compound, case, method, remark, 0 K thermochemical limit for the reaction [eV]
gas-phase EI fragmentation Si(O)H + e⁻ → [SiO]⁺ + H + 2e⁻, -, CCSD(T)//ωB97X-D3(BJ), not checked against measurements, 12.44
gas-phase dissociative ionization e⁻ + nBuOH → nPr⁺ (rearranged) + CH2OH + 2 e⁻, parent molecule: 1-butanol, PBE0-D3(BJ)//ωB97X-D3(BJ), -, 10.68
the gas-phase dissociative ionization e⁻ + GaH3(SMe2) → GaH3 + Me2S⁺ + 2 e⁻, -, B2GP-PLYP-D3(BJ)//ωB97X-D3(BJ), not checked against measurements, 9.29
gas-phase DEA reaction TiOCl + e⁻ → TiCl + O⁻, -, CCSD(T)//ωB97X-D3(BJ), not checked against measurements; some of this molecule's thresholds have a large triples correction, 5.83
electron-induced heterolytic cleavage TiOBr2 → TiOBr⁺ + Br⁻ in the gas phase, -, r²SCAN-D4//ωB97X-D3(BJ), not checked against measurements, 8.55
gas-phase DEA reaction Si2HCl5 + e⁻ → Si(SiCl3)Cl2 + H⁻, parent molecule: pentachlorodisilane, PBE0-D3(BJ)//ωB97X-D3(BJ), not checked against measurements, 2.94
process GeHCl2(g) + e⁻ → GeCl2(g) + H⁺(g) + 2e⁻, -, CCSD(T)//ωB97X-D3(BJ), not checked against measurements, 14.89
gas-phase dissociative electron attachment e⁻ + MoO2Cl(OMe) → MoOCl(OMe) + O⁻, -, B2GP-PLYP-D3(BJ)//ωB97X-D3(BJ), not checked against measurements, 5.26
gas-phase dissociative electron attachment e⁻ + GeH3(OiPr) → GeH2(OiPr)⁻ + H, -, CCSD(T)//ωB97X-D3(BJ), not checked against measurements, 1.68
the gas-phase dissociative electron attachment e⁻ + SnHEt → SnEt + H⁻, -, B2GP-PLYP-D3(BJ)//ωB97X-D3(BJ), not checked against measurements, 2.01
dissociative electron attachment to gas-phase CH2FCH2 producing CH2F⁻ and CH2, parent molecule: 2-fluoroethyl radical, PBE0-D3(BJ)//ωB97X-D3(BJ), not checked against measurements, 4.23
the gas-phase dissociative ionization e⁻ + SiH2FI → SiH2I + F⁺ + 2 e⁻, -, CCSD(T)//ωB97X-D3(BJ), not checked against measurements, 23.75
formation of the loosely bound complex In(OH2)⁻ and a free H atom by DEA to InH(OH2) in the gas phase, -, B2GP-PLYP-D3(BJ)//ωB97X-D3(BJ), not checked against measurements, 2.06
the gas-phase dissociative electron attachment e⁻ + MoCp(OMe)2 → Mo(OMe)2 + Cp⁻, -, ωB97M-V//ωB97X-D3(BJ), not checked against measurements; a ground state's spin is unsure, 1.85
Cl atom elimination from SeOCl2 upon gas-phase electron capture to leave the SeOCl⁻ anion, -, B2GP-PLYP-D3(BJ)//ωB97X-D3(BJ), not checked against measurements; a ground state's spin is unsure, -0.02
gas-phase dissociative electron attachment e⁻ + SiH3(CH2SiMe3) → SiH3⁻ + CH2SiMe3, -, CCSD(T)//ωB97X-D3(BJ), not checked against measurements, 2.37
gas-phase dipolar dissociation ZnCl(NSi2H6) + e⁻ → ZnCl⁻ + NSi2H6⁺ (rearranged) + e⁻, -, PBE0-D3(BJ)//ωB97X-D3(BJ), not checked against measurements, 7.51
gas-phase dissociative ionization e⁻ + SeH(vinyl) → SeH + C2H3⁺ + 2 e⁻, -, B2GP-PLYP-D3(BJ)//ωB97X-D3(BJ), not checked against measurements, 11.64
O atom elimination from TaO2F upon gas-phase electron capture to leave the TaOF⁻ anion, -, r²SCAN-D4//ωB97X-D3(BJ), not checked against measurements, 5.37
gas-phase dissociative electron attachment e⁻ + BuPO3H2 → CH3CH2CH2CH2PO2OH + H⁻, parent molecule: butylphosphonic acid, CCSD(T)//ωB97X-D3(BJ), not checked against measurements, 4.19
the gas-phase dissociative electron attachment e⁻ + MoO2Cl → MoO2⁻ + Cl, -, r²SCAN-D4//ωB97X-D3(BJ), not checked against measurements, 2.67
gas-phase dissociative ionization e⁻ + Si(tBu)F3 → SiF3⁺ + tBu + 2 e⁻, -, PBE0-D3(BJ)//ωB97X-D3(BJ), not checked against measurements, 12.93
process CH2I(g) + e⁻ → CHI(g) + H⁺(g) + 2e⁻, -, CCSD(T)//ωB97X-D3(BJ), not checked against measurements; a ground state's spin is unsure; spin-contaminated, 17.99
gas-phase dissociative ionization e⁻ + Si(iBu)Cl3 → Si(iBu)Cl2⁺ + Cl + 2 e⁻, -, PBE0-D3(BJ)//ωB97X-D3(BJ), not checked against measurements, 11.61
gas-phase ion-pair formation e⁻ + MoMeCl4 → MoCl4⁻ + CH3⁺ + e⁻, -, PBE0-D3(BJ)//ωB97X-D3(BJ), not checked against measurements, 8.26
the gas-phase dissociative electron attachment e⁻ + HfCl4(C2H4) → HfCl3(C2H4)⁻ + Cl, -, ωB97M-V//ωB97X-D3(BJ), not checked against measurements, 1.71
gas-phase dissociative electron attachment e⁻ + SiMe2(OiPr) → SiMe2 + OiPr⁻, -, ωB97M-V//ωB97X-D3(BJ), not checked against measurements, 1.95
gas-phase dissociative ionization e⁻ + CuH(dmap) → Cu(dmap)⁺ + H + 2 e⁻, dmap: 1-dimethylamino-2-propoxo, ωB97M-V//ωB97X-D3(BJ), not checked against measurements, 9.35
gas-phase dissociative ionization e⁻ + MoCl3(OtBu) → MoCl2(OtBu) + Cl⁺ + 2 e⁻, -, B2GP-PLYP-D3(BJ)//ωB97X-D3(BJ), not checked against measurements, 16.38
the gas-phase dissociative electron attachment e⁻ + CFI → CF⁻ + I, -, ωB97M-V//ωB97X-D3(BJ), not checked against measurements, 1.40
process CF3CH2CHF2(g) + e⁻ → CF3CH2CHF(g) + F⁺(g) + 2e⁻, "parent molecule: 1,1,1,3,3-pentafluoropropane", B2GP-PLYP-D3(BJ)//ωB97X-D3(BJ), this method's mean absolute error is over its lab check's limit, 22.36
gas-phase dissociative electron attachment e⁻ + CoCp(PH3) → CoCp⁻ + PH3, -, PBE0-D3(BJ)//ωB97X-D3(BJ), not checked against measurements; a structure keeps a stray imaginary mode, 0.80